Calculated properties

| Compound | Space group | Theory | Mean atomic volume [Å^3/atom] |
|---|---|---|---|
| Ge3Sn | C2/m | DFT (PBEsol) | 25.7 |
| ZnCuAl4O8 | F-43m | SevenNet-0 (machine-learned potential) | 9.8 |